First-principles data

[r2SCAN meta-GGA] tetragonal Mn3Ge (I4/mmm) (remark: not the ground state; doubtful: it relaxed to a cell whose proportions differ from the given one's by over 8%): calculated band-gap energy = 0.00 eV [expt.: Mn3Ge (phase not stated): band gap = 0 eV (a metal, no gap)]